We ran ωB97M-V/SMD//B3LYP-D4 with no outer waters on the water-solvated [Sn(CH2N5)(CH3N5)(OH)] complex (distorted trigonal pyramidal, singlet, ligand bound by 2 ring N, protonated at ring N; ligand, in any protonation state: 5-aminotetrazolate) and found that its IAO net charge q(Sn) is 1.05 e, its CH2N5 ligand charge (IAO) is -0.71 e, its CH3N5 ligand charge (IAO) is 0.20 e, its IAO fragment charge of the hydroxido ligand is -0.55 e and its q_IAO(most positive H) is 0.391 e.